Simulation summary

Crystal	Space group	Case	Theory	Result
ordered Zr$_{0.5}$Ti$_{0.5}$S$_{3}$	-	nanosheet, +3% biaxial strain in its plane	PBEsol	E$_{strained}$ − E$_{unstrained}$ 13.51 meV per atom; mean in-plane 2D stress (positive = tensile) 3.443 N/m
ordered NiGe$_{0.5}$Si$_{0.5}$	Pmc2$_{1}$	+1.2% biaxial strain in the (001) plane	MACE-MPA-0 (machine-learned potential)	E$_{strained}$ − E$_{unstrained}$ 2.059 meV per atom; mean in-plane stress (negative in compression) 2.113 GPa